Calculations on the (0 0 1) surface of AlGaInN3 in P21 (film thickness 9.8 Å) with PBEsol+D3 yield a calculated band gap of 1.7 eV. Calculations on Ga2InP3 in Imm2 with HSE06@PBE yield a calculated band gap of 2.1 eV. Calculations on the (10-10) surface of CoAl in P63/mmc (4.6 Å film) with GGA-PBE yield a calculated band gap of 0.0 eV. When bulk CoAl (Pm-3m) is measured, the band gap is 0 eV (metallic, no gap). With GGA-PBEsol, we obtain for WTa3C4 in Pm-3m a calculated band gap of 0.0 eV.